Computed values

Q: What does HSE06 ΔSCF on r²SCAN+rVV10 geometries give for a surface Zn atom (bonded to 3 O, and to Cl of the adsorbate; 1.5 Å below the adsorbate-free surface's top heavy atom) beside intact adsorbed SiH2Cl2 on hydroxylated w-ZnO(0001) with a bridging OH coverage of 5.6 nm⁻² (adsorbate coverage of 0.92 per nm²) (remark: its lab check passed, but had no case like this; the slab has an unscreened polarization field; the slab's own field lowers the top's lines by roughly 0.2 eV against the substrate's; at best metastable, as a reacted form is lower; a bond of the surface opens)?
A: The ΔBE(Zn 2p3/2) vs. the substrate peak is 0.49 eV.